First-principles data

TaS₃ (tantalum trisulfide) (#63) / rVV10 / E_form: -0.91 eV/atom
MgAgCl3 (R-3) / DFT-HSE06 / theoretical electronic band gap: 4.56 eV
InSeO₃H (#2), in the InSeO₃F lattice / DFT-HSE06 / theoretical Eg^dir: 3.855 eV
Fe3CoPtNi (P4mm) / DFT-r2SCAN (remark: doubtful: it includes the strain energy of another functional's geometry) / E_form: -0.11 eV/atom
MgHfNi₄ (#216), (001)-plane biaxial strain: -2.4% / optB86b-vdW / mean atomic volume: 12.8 Å^3/atom
Pb2CdS3 (I4/mmm), +1.5% biaxial strain in the (110) plane / DFT-PBEsol / mean atomic volume: 24.6 Å^3/atom
C₇H₆FN₃O₄S₂ (#1) / optB88-vdW (remark: doubtful) / directionally averaged hole effective mass (harmonic mean): 6.124 m_0
Ni₂Ge (dinickel germanide) (#194) / LAK / DOS within ~0.2 eV of EF: 0.579 states/eV per atom
Ba₃P₂O₂Se₆ (#164) / GW (G0W0 from PBEsol) / theoretical Eg^dir: 2.418 eV
Rh₈Ge (#139) / PET-MAD-S 1.6 (machine-learned potential) / E_form: -0.06 eV/atom
Ga3Al3P2Sb4 (Cm) / DFT-PBEsol (remark: doubtful: the gap is so narrow that the bands may be crossed or inverted) / theoretical electronic band gap: 0.04 eV
PbCrF₆ (#87) / DFT-PBEsol / mean atomic volume: 18.0 Å^3/atom
La₂TbAg (#139) / DFT-PBEsol / E_form: -0.11 eV/atom
PbGe3Se6 (Pm) / MVS / DOS within ~0.2 eV of EF: 0.278 states/eV per atom
FePt₂Pd (#47), in the FePt₂Ni lattice / rVV10 / theoretical electronic band gap: 0.00 eV
Pb₄CdS₃Se₂ (#160), (112̄0)-plane biaxial strain: +1.5% / DFT-r2SCAN / theoretical Eg^dir: 0.962 eV
Hf2MoC2N (Imm2) / MS-PBEl / DOS within ~0.2 eV of EF: 0.356 states/eV per atom
Ho₂CN₂O₂ (#164), under 20 GPa / TASK / total magnetic moment per atom: 1.14 Bohr magnetons per atom
ZrMnIrSn (#216), in the TiMnIrSn lattice / DFT-PBEsol / total magnetic moment per atom: 0.00 Bohr magnetons per atom
Ga₂Al₂Se₃S (#156) / HSE06@PBE / theoretical electronic band gap: 1.76 eV
Mg₁₀N₄SeS₃ (#1) / PET-OMAD-S (machine-learned potential) / bulk modulus B: 87 GPa
Ti₂Fe₂Rh₂GaAl (#115) / DFT-r2SCAN / theoretical Eg^dir: 0.228 eV
GaB₃N₂P₂, sheet / GW (G0W0 from r²SCAN) / theoretical electronic band gap: 3.30 eV
ZnAg₂C₂O₆ (#147) / MGGAC / conduction-band effective mass: 0.60 m_0
BaCuTiH₆ (#216), [111] axis strained by +1%, remaining dimensions unchanged / PET-OMat-S (machine-learned potential) / strain energy: 0.376 meV/atom / applied uniaxial stress (σ > 0 for tension): 0.940 GPa
Sc₄RhNi₂Ga (#166), in the Sc₄RhPd₂Ga lattice / DFT-r2SCAN / DOS within ~0.2 eV of EF: 0.596 states/eV per atom
SiC (silicon carbide) (#156), +1% uniaxial deformation along [11̄00] / PBEsol+D3(BJ) / conduction-band effective mass: 0.35 m_0 [experimental value: unstrained SiC (phase not stated): electron mass 0.6 m_e]
Zr3Ir2Cu (Cmmm) / DFT (LDA) (remark: doubtful: it includes the strain energy of another functional's geometry) / E_form: -0.60 eV/atom
Ti₃ZrBi₂P₂ (#187), under 5 GPa / r²SCAN+SOC / DOS within ~0.4 eV of EF: 0.472 states/eV per atom
Ru₇Pt (#42), -1% uniaxial deformation along [010] / WC / DOS within ~0.2 eV of EF: 0.876 states/eV per atom
C₈H₂Cl₄O₄ (#12) / PET-OMat-S+D3(BJ) (machine-learned potential) (remark: doubtful: it relaxed to a cell whose proportions differ from the given one's by over 8%) / mean atomic volume: 14.9 Å^3/atom
Cs₂K₂CdAsP (#166), ordering with R3̄m symmetry, 0% of pairs unlike / DFT-r2SCAN / E_form: -0.50 eV/atom